Ba$_2$TiNbO$_6$ (No. 123), +2% biaxial strain parallel to (001) | GGA-PBE | calculated bandgap energy 0.00 eV
WRu3 (Pm-3m), on the lattice of NbRu3 | MACE-MPA-0 (machine-learned potential) | compression modulus 274 GPa